Computed values

the reaction CH3CHO* + O* → CH3CO* + OH* on Mo(110) / r2SCAN+rVV10//rev-vdW-DF2 (remark: not checked against measurements) / reaction energy for separately adsorbed reactants and products: 0.57 eV
reaction Ru(chd)* → Ru* + chd* on Ru(0001), chd: 1,3-cyclohexadiene / optB88-vdW//rev-vdW-DF2 (remark: this method puts whole depositions too far uphill) / reaction energy for separately adsorbed reactants and products: -0.01 eV